compound  space group  system  theory  remark  theoretical band gap [eV]
La2PAs(1 1 0) slab  P4/mmm, tetragonal  film 6.0 angstroms in thickness  HSE06 hybrid DFT  -  0.46
RhNiAl  Fmmm  -  r2SCAN meta-GGA  -  0.00
W8Ru  I4/mmm  (110) surface, 13.3 Å film  GGA-PBEsol  -  0.00
Fr3IrF6(1 1 0) slab  Fm-3m, cubic  film 6.8 angstroms in thickness  r2SCAN meta-GGA  doubtful: the cells may differ in a second way, such as a distortion that only some of them made, so their differences needn't come from the stated change  2.18
Ba5CaMg4(1 0 1) slab  P4/mmm, tetragonal  film 8.4 angstroms in thickness  GGA-PBEsol  -  0.00
MnAu3(0001) slab  P63/mmc, hexagonal  film 7.0 angstroms in thickness  HSE06 hybrid DFT  not the ground state  0.00
ZnPSeS2  C2/m, monoclinic  -  HSE06+D3  -  2.85
ZrWSi  Pnma  (100) surface, 10.4 Å film  r2SCAN meta-GGA  -  0.00
Rb2TeO2F4(1 0 1) slab  I4/m, tetragonal  film 5.1 angstroms in thickness  HSE06 hybrid DFT  -  5.52
YScC3N6  Cm, monoclinic  -  HSE06 hybrid DFT  -  3.17
WPt2Ni  -  (100)-oriented film, thickness ≈ 10 Å, indexed as {110} in the underlying tetragonal cell, Mn substituted for the outermost Ni  GGA-PBEsol  -  0.00
SrYZn2Ga2(11-20) slab  P-3m1, trigonal  film 8.9 angstroms in thickness  HISS  -  0.00